DFT results

According to TASK, an O vacancy with added H near the interface of SiO2 on the polar faces of 4H-SiC (0.9 Å into the amorphous SiO2 from interface 1, the Si face, (0001), of 4H-SiC against SiO2) (remark: one site in one model; one charge is only metastable; the passivant doesn't stay bonded at the defect; the same calculation in HSE06 missed its lab check) has a transition level above valence band of 4H-SiC (+3/+1) of -1.16 eV and a transition level above valence band of 4H-SiC (+2/+1) of -2.82 eV.